Calculated properties

r2SCAN gives Pt2Sn3 (P21/m) ((010) plane strained biaxially by -1.5%) a lattice parameter a of 6.492 Å, a b lattice parameter of 4.042 Å, a unit-cell parameter c of 8.660 Å, a density of 10.94 g cm⁻³, a mean nearest-neighbour distance of 2.666 Å and a shortest bond length from Pt to its first coordination sphere of 2.654 Å.
Hartree-Fock predicts that Cd2Hg2SSe3 (Pm) (in the Mg2Hg2Se3S lattice) has an onset energy of strong light absorption (abs. coeff. 10/μm) of 7.144 eV, a reflectance (589 nm) of 10.97 %, a n at 589 nm of 1.991, an imaginary part of the refractive index at 589 nm of 0.000, a n at 193 nm of 2.359 and an imaginary part of the refractive index at 193 nm of 0.000.
rev-vdW-DF2 gives FeI3In (C2/m) an average volume per atom of 38.0 Å³/atom.
GW (G0W0@PBE) gives SSeTi (I212121) (+2% [010] uniaxial strain) a computed minimum direct band gap of 2.667 eV.
HSE06 gives Ba5OSSb2 (P4/mmm) an average volume per atom of 36.4 Å³/atom.
OFR2 gives Pd4Si3Sr2Zn (P-4m2) a computed E_gap of 0.00 eV.
r2SCAN gives In6AlN3As4 (R3m) a formation energy of 0.11 eV/atom.
GFN1-xTB (tight binding) predicts that AsGa2In2P3 (Pm) ((001) plane strained biaxially by +1.5%) has an average volume per atom of 24.7 Å³/atom.
HSE06+D3 predicts that Pt2S2Se4Sn (Cm) has a computed E_gap of 1.27 eV.
N12 predicts that Fe2IrRhTi4 (P4/mmm) has a computed E_gap of 0.00 eV.
PBEsol+DMFT gives GaLiNiPt (F-43m) a computed E_gap of 0.00 eV.
AM05 gives Ge4IrPt3 (C2/m) an average DOS within approximately ±0.2 eV of the Fermi level of 0.333 states/eV per atom.
PBEsol gives Sr2YTaO6 (P21/c) (at 4 GPa) (remark: doubtful) a hole effective mass (harmonic mean over directions) of 3.502 m₀.
HSE03 gives Au6NiBi (P4/mmm) an average volume per atom of 18.2 Å³/atom.
r2SCAN-L gives RuCuAl3 (I4mm) (+6.75% shear strain between [110] and [001]) a reflectance (589 nm) of 49.74 %, a n at 589 nm of 3.204, an imaginary part of the refractive index at 589 nm of 2.798, a n at 193 nm of 1.426 and an imaginary part of the refractive index at 193 nm of 2.525.
HLE17 predicts that H6VO3F3 (R3m) has a magnetic moment per atom of 0.15 μ_B/atom.